DFT results

H2S adsorbed on bare amorphous InGaZnO4, coverage 0.86 per nm², intact | r²SCAN+rVV10 (remark: one small patch, and a learned potential made the glass; at best metastable, as a reacted form is lower in r2SCAN+rVV10) | shortest S-Ga bond length between adsorbate and surface: 2.60 Å | S-H(ads)···O hydrogen bond length (shortest, H···O): 1.87 Å | largest S-H bond length change upon adsorption: 0.034 Å
HCl adsorbed on α-cristobalite SiO2(101) with 4.9 Cl per nm², 0.61 intact molecules per nm² | r²SCAN+rVV10 (remark: not checked against measurements) | energy of adsorption, negative when adsorption is favorable: -0.19 eV